First-principles data

With r2SCAN meta-GGA, we obtain for tetragonal ScMg₂Hf in No. 99 a mean Bader charge (Sc) of 1.09 e, a mean Bader charge (Mg) of 0.25 e and a mean Bader charge (Hf) of -1.59 e.